First-principles data

Formula	Case	Functional	Remark	Result
gas-phase electron-impact dissociative ionization CoBr + e⁻ → Br⁺ + Co + 2e⁻	-	PBE0-D3(BJ)//ωB97X-D3(BJ)	not checked against measurements; the double hybrid and the other functionals disagree; includes a large, rough spin-orbit shift	thermochemical threshold at 0 K 15.14 eV
a-InGaZnO₄	O atom (bonded to 2 Ga and 1 Zn; 3.15 Å from the defect) at interstitial H (charge -1; as H on metal; nearest metals Ga at 1.6 Å, Zn at 1.8 Å, Zn at 2.9 Å, Zn at 3.2 Å and Zn at 3.3 Å)	HSE06 on r2SCAN geometries	such values missed their lab check; a learned potential made the glass; the structure isn't a minimum in HSE06; usually not the lowest form at this charge	nuclear quadrupole coupling constant C_Q of ¹⁷O 5.05 MHz